DFT results

orthorhombic FePd3Au (space group Cmcm)
functional: HISS
magnetization M: 0.78 μ_B/atom